Calculated properties

* hydroxylated α-cristobalite SiO2(101) (4.9 OH/nm², single silanols), etch step (*NH)2(*O)SiF + HF(g) + HF(g) → (*NH)2SiF2 + *OH + HF(g) (HF breaking the Si-O back bond, with a second HF as the proton's relay; NH in place of two of the site's O neighbours), A_cell = 1.63 nm²: HSE06-D3(BJ)//r2SCAN+rVV10 (remark: r2SCAN+rVV10 missed its lab check on barriers; a higher saddle may lie on the way; the saddle covers only a later part of the step; the saddle covers only part of the step) transition-state energy relative to the adsorbed products 1.25 eV
* Ge3≡Ge• dangling bond near the GeO2/Ge(001) interface, 1.5 Å into the Ge from interface 2, total charge 0, reaction: Ge• + H2O → Ge-OH + H: r2SCAN+rVV10 (remark: one path at one site in one model; the end is hardly a minimum; the climb out of an intermediate well exceeds this barrier; more than one step, with one saddle converged; not checked against measurements) reverse activation energy 0.02 eV
* pristine In0.5Ga0.5As(110) surface, etch step *GaBr2 + Br2(g) → *GaBr2-Br + Br (on 1 As), where Br is shared with In (Br2 splitting its Br-Br bond; once the site has reacted with 2 Br2), 1.46 nm² slab cell: rev-vdW-DF2//r2SCAN+rVV10 (remark: not checked against measurements; a barrierless path may exist; a higher saddle may lie on the way; a lower path may exist; the alloy is an ordered stand-in; the reference surface relaxed to a lower form; the saddle covers only a later part of the step; the saddle covers only part of the step) reverse activation energy 0.17 eV
* F-Si(110) surface with each top Si atom singly terminated, etch step (*Si)(*SiF)2SiF + F2(g) → (*Si)(*SiF)SiF2 + *SiF2 (F2 breaking the Si-Si chain bond), A_cell = 1.25 nm²: r2SCAN+rVV10 (remark: this method missed its lab check on barriers; a lower path may exist; for an etchant aimed at that atom, though a free one may go elsewhere; the molecule's second half may instead land elsewhere or escape) reverse activation energy 7.05 eV